First-principles data

Cs3Mg2F7 in I4/mmm by DFT-r2SCAN → net magnetic moment 0.00 μB/atom